1. Pt₄GeSi (P-6m2, #187): r2SCAN density of states within about 0.2 eV of the Fermi level 0.393 states/eV per atom
2. WMoB (P3m1, #156), with the lattice vectors of WMoC: revTPSS density of states within about 0.2 eV of the Fermi level 0.381 states/eV per atom, mean Fermi velocity 6.023 10⁵ m/s
3. wurtzite MnN, (0001) biaxial strain, ε = -1%: r2SCAN density of states within about 0.2 eV of the Fermi level 0.482 states/eV per atom, mean Fermi velocity 4.006 10⁵ m/s, spin polarisation near the Fermi level 9.42 %, largest spin moment on one atom 2.192 μB [experiment: unstrained MnN (θ, tetragonally distorted rocksalt, I4/mmm): ordered moment = 3.3 μB (for Mn, 298 K, neutron powder diffraction)]
4. SrPd₂Ge₂ (I4/mmm, #139), with the lattice vectors of SrNi₂Ge₂: optB88-vdW density of states within about 0.2 eV of the Fermi level 0.602 states/eV per atom
5. Zr2WGe6 (C222), +1.5% shear strain between [100] and [010]: PBE density of states within about 0.2 eV of the Fermi level 0.295 states/eV per atom, energy relative to the unstrained cell 1.087 meV/atom, shear stress 1.367 GPa
6. SbVS₄, atomically thin sheet, with the lattice vectors of SbVSe₄: LDA density of states within about 0.2 eV of the Fermi level 0.338 states/eV per atom, largest spin moment on one atom 0.000 μB
7. NbCu (P-6m2): r2SCAN density of states within about 0.2 eV of the Fermi level 0.762 states/eV per atom, mean Fermi velocity 5.288 10⁵ m/s
8. ScSb₂S₄I (P4/mmm, #123): r2SCAN+rVV10 density of states within about 0.2 eV of the Fermi level 0.209 states/eV per atom
9. Ta3As5 (Pmmm), at 8 GPa: LDA density of states within about 0.2 eV of the Fermi level 0.521 states/eV per atom
10. NbWS₃Se (P3m1, #156), (0001) biaxial strain, ε = -2.4%: rev-vdW-DF2 (remark: doubtful: the average over energy may be far from the value at the Fermi level itself, and can even change the other way) density of states within about 0.2 eV of the Fermi level 0.437 states/eV per atom
11. CoAl₇ (P2/m, #10), (001) biaxial strain, ε = +3%: PBE density of states within about 0.2 eV of the Fermi level 0.458 states/eV per atom
12. NiCu₄Al₅ (C2/m, #12): LDA density of states within about 0.2 eV of the Fermi level 0.246 states/eV per atom
13. CoSbO₄ (I-4m2, #119), (100) biaxial strain, ε = -0.8%: PBEsol density of states within about 0.2 eV of the Fermi level 0.364 states/eV per atom, spin polarisation near the Fermi level -54.35 %, energy relative to the unstrained cell 1.527 meV/atom, mean in-plane stress, positive in tension -2.646 GPa
14. PbSn (I-4m2), at 4 GPa: PBE density of states within about 0.2 eV of the Fermi level 0.523 states/eV per atom, mean Fermi velocity 12.36 10⁵ m/s
15. TaNbVN₃ (P3m1, #156), ε_[1-100] = +1%, uniaxial: LDA density of states within about 0.2 eV of the Fermi level 0.131 states/eV per atom, energy relative to the unstrained cell 1.641 meV/atom, uniaxial stress, positive in tension 5.499 GPa
16. TaS₂, atomically thin sheet: r2SCAN density of states within about 0.2 eV of the Fermi level 0.738 states/eV per atom